Zr3GeO(132) surface (No. 63)
functional: r²SCAN
E_surf: 1.78 J/m²

CdAlGe3Si3AsS(11-23) surface (No. 160)
functional: r²SCAN
remark: may be polar
E_surf: 1.07 J/m²

ZnSiSbAs(20-1) surface (No. 9)
functional: r²SCAN
E_surf: 0.68 J/m²

AgAl3(221) surface (No. 221)
functional: r²SCAN
E_surf: 0.69 J/m²

KSbS2(010) surface (No. 15)
functional: r²SCAN+rVV10
E_surf: 0.27 J/m²

KCuO2 (Cmcm), (100) surface
functional: r²SCAN+U
E_surf: 0.30 J/m²

Ca4YAsS4(150) surface (No. 71)
functional: r²SCAN+rVV10
E_surf: 0.64 J/m²

BaV2O6(011) surface (No. 55)
functional: r²SCAN+rVV10
E_surf: 0.63 J/m²

Ti3Mo5Rh2 (P4/mmm), (111) surface
functional: r²SCAN
E_surf: 2.64 J/m²

half-Heusler TaPtGa(210) surface
functional: r²SCAN
E_surf: 2.42 J/m²

Sc4Zr3O12(21-31) surface (No. 146)
functional: r²SCAN
E_surf: 1.15 J/m²

OsIr2ZnGa2Ge2(103) surface (No. 34)
functional: r²SCAN
remark: may be polar
E_surf: 1.55 J/m²

HfTi2Mo (F-43m), (110) surface
functional: GGA-PBEsol
E_surf: 1.98 J/m²

Y4AsSe3(20-21) surface (No. 194)
functional: GGA-PBEsol
E_surf: 0.92 J/m²

AgBr2(001) surface (No. 129)
functional: r²SCAN+rVV10
E_surf: 0.16 J/m²

Na4Eu(CN2)3(411) surface (No. 229)
functional: r²SCAN
remark: may be polar
E_surf: 0.68 J/m²

Zr3RuC (P4/mmm), (110) surface
functional: GGA-PBEsol
E_surf: 1.77 J/m²

Li3Mn3Sn2 (Cmmm), (010) surface
functional: r²SCAN
E_surf: 0.83 J/m²

TaW2B(101) surface (No. 63)
functional: r²SCAN
E_surf: 3.47 J/m²

Th3P4-type Th3Sb4(321) surface
functional: r²SCAN
E_surf: 0.95 J/m²

CoGa4(01-12) surface (No. 166), without spin polarization
functional: r²SCAN
E_surf: 1.06 J/m²

Cs2InSbCl6(221) surface (No. 225)
functional: r²SCAN+rVV10
E_surf: 0.20 J/m²

antifluorite Na2O(111) surface
functional: r²SCAN
E_surf: 0.42 J/m²

NaVN2(112) surface (No. 122)
functional: r²SCAN
E_surf: 1.49 J/m²

alpha-CsSb(101) surface (No. 19)
functional: r²SCAN
E_surf: 0.14 J/m²

FeAl3N4(21-30) surface (No. 186)
functional: GGA-PBEsol
E_surf: 2.02 J/m²

fluorite-type CoSi2(331) surface (No. 225), without spin polarization
functional: r²SCAN
E_surf: 1.88 J/m²

Hg3Se2S (C2), (112) surface
functional: r²SCAN+rVV10
E_surf: 0.37 J/m²

Ni3Be2Si2(11-20) surface (No. 160), without spin polarization
functional: r²SCAN
E_surf: 1.83 J/m²

Cs2TiMo3O12(30-31) surface (No. 150)
functional: r²SCAN
remark: perhaps lowered by a distortion
E_surf: 0.24 J/m²

Pd5Cd2In2 (I4/mmm), (107) surface
functional: r²SCAN
E_surf: 1.15 J/m²

SiPF7(12-32) surface (No. 160)
functional: r²SCAN+rVV10
E_surf: 0.09 J/m²